Calculated properties

α-cristobalite SiO2(101) with 4.9 single silanols per nm², N atom (in C12H34N4Zr; bonded to H, 2 C and Zr) of reacted Zr(NEtMe)4 (turned into C12H34N4Zr (with H2 from the slab, on O)), coverage 0.61 per nm² by r2SCAN ΔSCF on r2SCAN+rVV10 geometries (remark: not checked against measurements; other products may be lower) → core-level N 1s binding-energy shift (relative to N bonded to 2 C and Zr in gaseous Zr(NEtMe)4) 3.01 eV, initial-state part of the N 1s shift (relative to N bonded to 2 C and Zr in gaseous Zr(NEtMe)4) 2.91 eV, final-state (screening) part of the N 1s shift (relative to N bonded to 2 C and Zr in gaseous Zr(NEtMe)4) 0.10 eV